Crystal  System  Functional  Remark  Result
monoclinic (P21/c) Hf0.5Zr0.5O2 with Sr on 6.25% of the cation sites and compensating vacancies on 3.12% of the O sites  clamped to the polar phase's (001) plane at -2% biaxial strain, in its own lowest orientation, one quasi-random Hf15Zr15Sr2O62 cell  LDA  not checked against measurements  ⟨ε^S⟩, static relative permittivity 18.0; zero-frequency out-of-plane permittivity, strain-clamped, with the long axis along the film normal and an in-plane twofold axis 15.4; ⟨ε<sub>∞</sub>⟩ 5.08; lowest principal static dielectric constant at constant strain 15.2; intermediate principal static dielectric constant (strain-clamped) 18.7; highest principal component of the static clamped-strain permittivity 20.2
Ga-substituted perovskite CaTiO<sub>3</sub> (1 Ga_Ti + 1 H_i per 8 f.u.)  lowest arrangement found, stress-free, space group P1, pseudocubic axes a ≤ b ≤ c, single domain at 0 K and fixed strain  PBEsol  the same calculation in r2SCAN+rVV10 missed its lab check; the cell is polar, so this may be a frozen ferroelectric's response; r2SCAN+rVV10 overestimates undoped CaTiO3's permittivity  mean static dielectric constant ε<sub>0</sub> 179; ε<sub>a</sub>(0) 99.0; static dielectric constant along b 167; c-axis static κ 272
La-substituted polar orthorhombic HfO<sub>2</sub> with La on 12.5% of cation sites and 3.12% of the O sites vacant to compensate it  (001) film at -2% biaxial strain, one quasi-random Hf28La4O62 cell  r2SCAN+rVV10  not checked against measurements; the polar phase is strongly distorted  ⟨ε^S⟩, static relative permittivity 24.4; low-frequency dielectric constant along the growth direction at constant strain 26.7; ⟨ε<sub>∞</sub>⟩ 4.69; long-axis (a) static dielectric constant, strain-clamped 21.8; b-axis static k value at fixed strain 24.6; ε<sub>cc</sub>(0) at fixed strain, c being the polar axis 26.7
Pca2₁ HfO<sub>2</sub> with 12.5% Ti on the cation sites  (111) film at -2% biaxial strain, one quasi-random Hf28Ti4O64 cell  r2SCAN+rVV10  not checked against measurements  ⟨ε^S⟩, static relative permittivity 22.9; low-frequency dielectric constant along the growth direction at constant strain 24.8; ⟨ε<sub>∞</sub>⟩ 5.03; long-axis (a) static dielectric constant, strain-clamped 20.5; b-axis static k value at fixed strain 24.6; ε<sub>cc</sub>(0) at fixed strain, c being the polar axis 23.6